Computed values

Crystal & Method & Total energy change from the initial state [eV] \\
\hline
Si: the Si(001) surface with 1 Br, 1 Cl, 1 Si and 1 H added, structure 5f4dec & PBEsol & 0.42 \\